{"formula": "Mg6As3P", "sg": "P-3m1", "case": "temperature: 900, bands: hse06, doping: 19", "xc": "Boltzmann transport at a constant relaxation time (r²SCAN's bands fitted to HSE06's, with spin-orbit coupling)", "S (n_e = 10¹⁹ cm⁻³, T = 900 K, constant τ) [μV K⁻¹]": -473, "conductivity effective mass m*_c for 10¹⁹ cm⁻³ n-type doping at 900 K [m_e]": 0.33, "Fermi surface complexity factor at an electron concentration of 10¹⁹ cm⁻³ and 900 K": 8.0, "maximum n-type power factor at 900 K (τ = 10 fs) [μW/(cm K²)]": 106.4, "best-axis power factor S²σ at optimal electron doping at 900 K for a relaxation time of 10 fs [μW/(cm K²)]": 126.0, "n-type PF_best/PF_worst at 900 K and the optimal doping for the best axis": 1.8}